DFT results

Compound  Space group  System  Theory  Result
sapphire (aluminum oxide)  -  substitutional molybdenum impurity at the aluminum site (Mo_Al), charge +3  HSE06  distance from Mo to O (the 3 nearest O) 1.80 Å; stretching force constant between Mo and O (the 3 nearest O) 22.2 eV/Å²; distance from Mo to O (the 4th to 6th nearest O) 1.99 Å; stretching force constant between Mo and O (the 4th to 6th nearest O) 6.3 eV/Å²
bixbyite indium(III) oxide  No. 206  substitutional molybdenum impurity at the indium site (Mo_In), C2-symmetric In site, charge +3  HSE06  distance from Mo to O (the 2 nearest O) 1.82 Å; stretching force constant between Mo and O (the 2 nearest O) 16.8 eV/Å²; distance from Mo to O (the 3rd to 4th nearest O) 1.84 Å; stretching force constant between Mo and O (the 3rd to 4th nearest O) 15.7 eV/Å²; distance from Mo to O (the 5th to 6th nearest O) 2.19 Å; stretching force constant between Mo and O (the 5th to 6th nearest O) -0.2 eV/Å²